Q: What does HSE06 + Boltzmann transport with a constant mean free path give for Sn3Zr5S (space group P6_3/mcm, no. 193) (at the r2SCAN equilibrium geometry) (remark: the same calculation in r2SCAN missed its lab check; a component's sign depends on the scattering that is assumed; so anisotropic that a polycrystal's value can lie far from the mean)?
A: The low-field Hall coefficient R0 for H ∥ a at T = 295 K is -0.140 ×10⁻¹⁰ m³/C, the weak-field ordinary Hall constant at 295 K for a c-axis field (positive if hole-like) is 1.79 ×10⁻¹⁰ m³/C and the ordinary Hall coefficient R0 in the weak-field limit at 295 K, averaged over directions (negative for electron-like carriers) is 0.505 ×10⁻¹⁰ m³/C.

Q: What does PBEsol + Boltzmann transport with a constant mean free path give for Pd5B2 (space group C2/c) (r2SCAN structure, axes b < c < a) (remark: the same calculation in r2SCAN missed its lab check; a component's sign depends on the scattering that is assumed)?
A: The ordinary Hall coefficient R0 in the weak-field limit at 295 K, averaged over directions (negative for electron-like carriers) is 0.672 ×10⁻¹⁰ m³/C.

Q: What does HSE06 + Boltzmann transport with a constant relaxation time give for Zr2PbC (space group P63/mmc) (r2SCAN structure) (remark: the same calculation in r2SCAN missed its lab check on Hall coefficients for a constant mean free path; so anisotropic that a polycrystal's value can lie far from the mean)?
A: The low-field Hall coefficient R0 for H ∥ a at T = 295 K is -5.63 ×10⁻¹⁰ m³/C, the weak-field ordinary Hall constant at 295 K for a c-axis field (positive if hole-like) is -1.65 ×10⁻¹⁰ m³/C and the ordinary Hall coefficient R0 in the weak-field limit at 295 K, averaged over directions (negative for electron-like carriers) is -4.30 ×10⁻¹⁰ m³/C.

Q: What does r2SCAN + Boltzmann transport with a constant relaxation time give for Rh2CaGe2 (space group I4/mmm, no. 139) (at the r2SCAN equilibrium geometry) (remark: this method missed its lab check on Hall coefficients for a constant mean free path; the mean Hall coefficient's sign depends on the scattering that is assumed)?
A: The low-field Hall coefficient R0 for H ∥ a at T = 295 K is 4.03 ×10⁻¹⁰ m³/C, the weak-field ordinary Hall constant at 295 K for a c-axis field (positive if hole-like) is -0.542 ×10⁻¹⁰ m³/C and the ordinary Hall coefficient R0 in the weak-field limit at 295 K, averaged over directions (negative for electron-like carriers) is 2.50 ×10⁻¹⁰ m³/C.

Q: What does r2SCAN with spin–orbit coupling + Boltzmann transport with a constant relaxation time give for AuCa (space group Cmcm, no. 63) (r²SCAN meta-GGA geometry, axes labelled b, c, a from longest to shortest) (remark: the same calculation in r2SCAN missed its lab check on Hall coefficients for a constant mean free path; a component's sign depends on the scattering that is assumed)?
A: The low-field Hall coefficient R0 for H ∥ a at T = 295 K is -1.13 ×10⁻¹⁰ m³/C, the ordinary Hall coefficient for B ∥ b and ωcτ ≪ 1 at 295 K (RH < 0 for electrons) is 0.365 ×10⁻¹⁰ m³/C, the weak-field ordinary Hall constant at 295 K for a c-axis field (positive if hole-like) is 0.689 ×10⁻¹⁰ m³/C and the ordinary Hall coefficient R0 in the weak-field limit at 295 K, averaged over directions (negative for electron-like carriers) is -0.026 ×10⁻¹⁰ m³/C.

Task: estimate the PBEsol + Boltzmann transport with a constant mean free path result for TiSnSb (space group Fddd) (r2SCAN structure, axes a < b < c) (remark: the same calculation in r2SCAN missed its lab check; the mean Hall coefficient's sign depends on the scattering that is assumed).
Answer: low-field Hall coefficient R0 for H ∥ a at T = 295 K 3.83 ×10⁻¹⁰ m³/C, ordinary Hall coefficient for B ∥ b and ωcτ ≪ 1 at 295 K (RH < 0 for electrons) -3.02 ×10⁻¹⁰ m³/C, weak-field ordinary Hall constant at 295 K for a c-axis field (positive if hole-like) 2.49 ×10⁻¹⁰ m³/C and ordinary Hall coefficient R0 in the weak-field limit at 295 K, averaged over directions (negative for electron-like carriers) 1.10 ×10⁻¹⁰ m³/C

Q: What does PBEsol + Boltzmann transport with a constant relaxation time give for Ga3Ni5 (space group Cmmm, no. 65) (structure optimized with r2SCAN, axes chosen so that b > a > c) (remark: the same calculation in r2SCAN missed its lab check on Hall coefficients for a constant mean free path; a component's sign depends on the scattering that is assumed)?
A: The low-field Hall coefficient R0 for H ∥ a at T = 295 K is -0.295 ×10⁻¹⁰ m³/C, the ordinary Hall coefficient for B ∥ b and ωcτ ≪ 1 at 295 K (RH < 0 for electrons) is -2.08 ×10⁻¹⁰ m³/C, the weak-field ordinary Hall constant at 295 K for a c-axis field (positive if hole-like) is 1.11 ×10⁻¹⁰ m³/C and the ordinary Hall coefficient R0 in the weak-field limit at 295 K, averaged over directions (negative for electron-like carriers) is -0.423 ×10⁻¹⁰ m³/C.

Q: What does HSE06 + Boltzmann transport with a constant mean free path give for rock salt yttrium bismuthide (at the r2SCAN equilibrium geometry) (remark: the same calculation in r2SCAN missed its lab check; without dispersion, so weakly bound layers or chains may lie too far apart; the mean Hall coefficient's sign depends on the scattering that is assumed)?
A: The ordinary Hall coefficient R0 in the weak-field limit at 295 K (negative for electron-like carriers) is -13.6 ×10⁻¹⁰ m³/C.